DFT results

* nitrogen [No. 167], under 1 GPa pressure: HSE06+D3 (remark: doubtful: the pseudopotential, basis or grid may have caused an error) lattice parameter a 8.993 Å, theoretical density 1.292 g cm⁻³, volumetric change -14.40 %; vs lab value: N2 (solid, Pa-3) at ambient pressure: density 1.026 g/cm³ (solid at low temperature)
* NbWPtCu intermetallic [No. 25]: r2SCAN lattice parameter a 2.731 Å, lattice parameter b 4.478 Å, cell length c 4.921 Å, theoretical density 14.77 g cm⁻³, mean NN distance 2.727 Å, min. Cu–1NN distance 2.723 Å
* Na2ZrSeO6 [No. 148], +1% equibiaxial strain in (0001): HSE06 lattice parameter a 5.425 Å, cell length c 13.09 Å, theoretical density 4.662 g cm⁻³, mean NN distance 1.946 Å, min. Zr–1NN distance 2.071 Å, distance from zirconium to the furthest atom in its first coordination sphere 2.071 Å
* Hf3NbC2Si2 [No. 156], ε_[1-100] = +3%, uniaxial: r2SCAN lattice parameter a 3.312 Å, cell length c 13.03 Å, theoretical density 9.699 g cm⁻³, mean NN distance 2.373 Å, min. Si–1NN distance 2.689 Å, distance from silicon to the furthest atom in its first coordination sphere 2.790 Å